crystal, space group, case, method, remark, surface energy [J/m2]
hafnium zirconium sulfide (HfZr2S6), #164, "(11-20) slab, 4.7 Å thick film", PBE, doubtful: it includes the strain energy of another functional's geometry, -0.11
FeB-type TiSi, #62, "(001) slab, 9.9 Å thick film", PBEsol, -, 2.71
ruthenium zinc germanide (Ru2ZnGe), #123, "(110) slab, 8.4 Å thick film", SevenNet-l3i5 (machine-learned potential), -, 1.48
zinc-blende InSb, F-43m, "(110) surface, 11.7 Å film", PBEsol, doubtful: it includes the strain energy of another functional's geometry, 0.48
CaAgAs, P63/mmc, "(11-20) surface, 8.8 Å film", PBEsol, -, 0.94
zinc gallium sulfide (ZnGa2S4), #121, "(101) slab, 18.6 Å thick film", PBE+D3(BJ), doubtful: it includes the strain energy of another functional's geometry, 0.85
calcium magnesium oxide (CaMgO4), #14, "(001) slab, 7.8 Å thick film", PBEsol, -, 0.70
HfNiSi2, Pmn21, "(100) surface, 5.7 Å film", PBEsol, -, 1.66